First-principles data

According to r2SCAN+rVV10 with PBEsol's Born charges and ε∞, rutile TiO2 with 2 Al for Ti and 1 O vacancy in 8 formula units (lowest arrangement found, (110) film clamped to the lattice of IrO2, space group Cm, the ideal rutile cell's axes a ≤ b, single domain at 0 K and fixed strain) (remark: this method missed its lab check; the cell is polar, so this may be a frozen ferroelectric's response; undoped rutile TiO2 comes out much too soft) has a smallest eigenvalue of the static dielectric tensor of 27.8, a median eigenvalue of the static permittivity tensor ε_s of 37.7 and a static relative permittivity ε_r (maximum principal value) of 41.6.

According to LDA, perovskite-phase SrTiO3 with 1 scandium substituted for titanium and 1 hydrogen interstitial for every 8 formula units (lowest arrangement found, stress-free, space group P1, pseudocubic axes a ≤ b ≤ c, single domain at 0 K and fixed strain) (remark: the same calculation in r2SCAN+rVV10 missed its lab check; the cell is polar, so this may be a frozen ferroelectric's response; omits the quantum motion that keeps real SrTiO3 non-polar) has a smallest eigenvalue of the static dielectric tensor of 103, a median eigenvalue of the static permittivity tensor ε_s of 112 and a static relative permittivity ε_r (maximum principal value) of 228.

At the r2SCAN+rVV10 with PBEsol's Born charges and ε∞ level, a TiO2/HfO2 superlattice (rutile phase, (001) stacking) (1 and 1 cation planes in turn, stress-free, space group Cmm2, the ideal rutile cell's axes a ≤ b, single domain at 0 K and fixed strain) (remark: this method missed its lab check; the cell is polar, so this may be a frozen ferroelectric's response; undoped rutile TiO2 comes out much too soft) shows a smallest eigenvalue of the static dielectric tensor of 30.3, a median eigenvalue of the static permittivity tensor ε_s of 34.0 and a static relative permittivity ε_r (maximum principal value) of 38.4.

According to PBEsol, TiO2 in the rutile structure with Mg on 1 of the Ti sites and 1 O site left vacant in 8 formula units (lowest arrangement found, (110) film clamped to the lattice of IrO2, space group Cm, the ideal rutile cell's axes a ≤ b, single domain at 0 K and fixed strain) (remark: the same calculation in r2SCAN+rVV10 missed its lab check; functionals disagree on whether it's polar; for one orientation of the dopants; the cell is polar, so this may be a frozen ferroelectric's response; its symmetry isn't settled; undoped rutile TiO2 comes out much too soft) has a smallest eigenvalue of the static dielectric tensor of 48.3, a median eigenvalue of the static permittivity tensor ε_s of 75.0 and a lower bound on the highest principal static permittivity of 84.

According to LDA, CaTiO3 in the perovskite structure with 2 La and 2 Ga substituting for Ca and Ti, respectively, per 8 f.u. (one quasi-random cell, stress-free, space group Pm, pseudocubic axes a ≤ b ≤ c, single domain at 0 K and fixed strain) (remark: the same calculation in r2SCAN+rVV10 missed its lab check; the perovskite cell's tilts and polarity may come from its cation order; functionals disagree over twofold along one direction; the cell is polar, so this may be a frozen ferroelectric's response; r2SCAN+rVV10 overestimates undoped CaTiO3's permittivity) has a smallest eigenvalue of the static dielectric tensor of 61.2, a median eigenvalue of the static permittivity tensor ε_s of 114 and a static relative permittivity ε_r (maximum principal value) of 136.

At the r2SCAN+rVV10 with PBEsol's Born charges and ε∞ level, the rutile polymorph of TiO2 ((111) film strained 25% of the way to the lattice of RhO2, space group C2/m, the ideal rutile cell's axes a ≤ b, single domain at 0 K and fixed strain) (remark: this method missed its lab check; its symmetry isn't settled; undoped rutile TiO2 comes out much too soft) shows a smallest eigenvalue of the static dielectric tensor of 172, a median eigenvalue of the static permittivity tensor ε_s of 312 and a static relative permittivity ε_r (maximum principal value) of 406.

According to r2SCAN+rVV10 with PBEsol's Born charges and ε∞, TiO2:Ca,Ta (rutile, 1 Ca_Ti + 2 Ta_Ti in 8 f.u.) (lowest arrangement found, stress-free, space group Cm, the ideal rutile cell's axes a ≤ b, single domain at 0 K and fixed strain) (remark: this method missed its lab check; the cell is polar, so this may be a frozen ferroelectric's response; undoped rutile TiO2 comes out much too soft) has a smallest eigenvalue of the static dielectric tensor of 61.2, a median eigenvalue of the static permittivity tensor ε_s of 109 and a static relative permittivity ε_r (maximum principal value) of 116.

According to r2SCAN+rVV10 with PBEsol's Born charges and ε∞, Sn-doped rutile TiO2 (1 Sn replacing Ti in 8 formula units) ((101) film clamped to the lattice of RuO2, space group P-1, the ideal rutile cell's axes, single domain at 0 K and fixed strain) (remark: this method missed its lab check; a very soft mode makes the permittivity uncertain normal to the film; functionals disagree on whether it's polar; for one orientation of the dopants; undoped rutile TiO2 comes out much too soft) has a smallest eigenvalue of the static dielectric tensor of 140, a median eigenvalue of the static permittivity tensor ε_s of 162 and a static relative permittivity ε_r (maximum principal value) of 940.

At the LDA level, SrTiO3 in the perovskite structure with 1 La and 1 Al substituting for Sr and Ti, respectively, per 4 f.u. (lowest arrangement found, (001) film at +2% biaxial strain, space group P1, pseudocubic axes a ≤ b, single domain at 0 K and fixed strain) (remark: the same calculation in r2SCAN+rVV10 missed its lab check; functionals disagree on how polar it is; for one orientation of the dopants; the cell is polar, so this may be a frozen ferroelectric's response; its symmetry isn't settled; omits the quantum motion that keeps real SrTiO3 non-polar) shows a smallest eigenvalue of the static dielectric tensor of 49.3, a median eigenvalue of the static permittivity tensor ε_s of 154 and a static relative permittivity ε_r (maximum principal value) of 700.

At the r2SCAN+rVV10 with PBEsol's Born charges and ε∞ level, rutile TiO2 with 2 Al for Ti and 1 Mo for Ti in 8 formula units (lowest arrangement found, stress-free, space group Imm2, the ideal rutile cell's axes a ≤ b, single domain at 0 K and fixed strain) (remark: this method missed its lab check; the cell is polar, so this may be a frozen ferroelectric's response; undoped rutile TiO2 comes out much too soft) shows a smallest eigenvalue of the static dielectric tensor of 25.1, a median eigenvalue of the static permittivity tensor ε_s of 40.2 and a static relative permittivity ε_r (maximum principal value) of 45.0.

According to PBEsol, TiO2 in the rutile structure with B on 2 of the Ti sites and 1 O site left vacant in 12 formula units (lowest arrangement found, stress-free, space group P1, the ideal rutile cell's axes a ≤ b, single domain at 0 K and fixed strain) (remark: the same calculation in r2SCAN+rVV10 missed its lab check; the rutile cell is partly reconstructed; the rutile cell can't hold a distortion that may lower it; the cell is polar, so this may be a frozen ferroelectric's response; undoped rutile TiO2 comes out much too soft) has a smallest eigenvalue of the static dielectric tensor of 67.0, a median eigenvalue of the static permittivity tensor ε_s of 88.8 and a static relative permittivity ε_r (maximum principal value) of 95.5.

According to r2SCAN+rVV10 with PBEsol's Born charges and ε∞, Ti-site co-substituted CaTiO3 perovskite (1 Al + 1 Nb, 8-f.u. cell) (lowest arrangement found, stress-free, space group P-1, pseudocubic axes a ≤ b ≤ c, single domain at 0 K and fixed strain) (remark: this method missed its lab check; functionals disagree over twofold along one direction; r2SCAN+rVV10 overestimates undoped CaTiO3's permittivity) has a smallest eigenvalue of the static dielectric tensor of 142, a median eigenvalue of the static permittivity tensor ε_s of 194 and a static relative permittivity ε_r (maximum principal value) of 293.

According to PBEsol, the 8-formula-unit CaTiO3 perovskite supercell with 1 Ge substituted for Ti (stress-free, space group P-1, pseudocubic axes a ≤ b ≤ c, single domain at 0 K and fixed strain) (remark: the same calculation in r2SCAN+rVV10 missed its lab check; functionals disagree over twofold along one direction; r2SCAN+rVV10 overestimates undoped CaTiO3's permittivity) has a smallest eigenvalue of the static dielectric tensor of 201, a median eigenvalue of the static permittivity tensor ε_s of 294 and a static relative permittivity ε_r (maximum principal value) of 384.

According to LDA, SrHfO3 in the perovskite structure with 1 La and 1 N substituting for Sr and O, respectively, per 8 f.u. (lowest arrangement found, stress-free, space group Pm, pseudocubic axes a ≤ b ≤ c, single domain at 0 K and fixed strain) (remark: the same calculation in r2SCAN+rVV10 missed its lab check) has a smallest eigenvalue of the static dielectric tensor of 28.2, a median eigenvalue of the static permittivity tensor ε_s of 30.3 and a static relative permittivity ε_r (maximum principal value) of 31.5.

At the LDA level, the 4-formula-unit SrTiO3 perovskite supercell with 1 Hf substituted for Ti ((001) film at +3% biaxial strain, space group P2, pseudocubic axes a ≤ b, single domain at 0 K and fixed strain) (remark: the same calculation in r2SCAN+rVV10 missed its lab check; a very soft mode makes the permittivity uncertain normal to the film; for one orientation of the dopants; the cell is polar, so this may be a frozen ferroelectric's response; its symmetry isn't settled; omits the quantum motion that keeps real SrTiO3 non-polar) shows a smallest eigenvalue of the static dielectric tensor of 41.4, a median eigenvalue of the static permittivity tensor ε_s of 56.0 and a static relative permittivity ε_r (maximum principal value) of 175.

At the LDA level, a TiO2/ZrO2 superlattice (rutile phase, (001) stacking) (3 and 3 cation planes in turn, stress-free, space group Amm2, the ideal rutile cell's axes a ≤ b, single domain at 0 K and fixed strain) (remark: the same calculation in r2SCAN+rVV10 missed its lab check; the cell is polar, so this may be a frozen ferroelectric's response; undoped rutile TiO2 comes out much too soft) shows a smallest eigenvalue of the static dielectric tensor of 55.6, a median eigenvalue of the static permittivity tensor ε_s of 69.8 and a static relative permittivity ε_r (maximum principal value) of 204.